[PBEsol ΔSCF on r2SCAN+rVV10 geometries] amorphous Al2O3 with 7.2 F atoms/nm², surface Al atom (bonded to 3 O and F, and to C of the adsorbate; 1.4 Å below the adsorbate-free surface's top heavy atom) beside reacted GaMe3 (split into C2H6Ga (on F) and CH3 (on Al)), 0.90 nm⁻² coverage (remark: its lab check passed, but had no case like this; one small patch, and a learned potential made the glass; the surface is metastable, as it has a lower form; other products may be lower): ΔBE(Al 2p3/2) vs. the substrate peak = -0.19 eV